DFT results

Task: estimate the MACE-MPA-0+D3(BJ) (machine-learned potential) result for Al1 Ga2 In1 O6 (R3, #146) (R3 configuration, 46% heteroatomic pairs).
Answer: relative energy vs. the R3 ordering with 54% heteroatomic pairs 10.33 meV/atom